Simulation summary

1. Li4Bi2O5 (P-1, #2): DFT-r2SCAN formation energy per atom -1.7 eV/atom
2. Ca3Bi4 (Cmcm, #63): r2SCAN+rVV10 formation energy per atom -0.8 eV/atom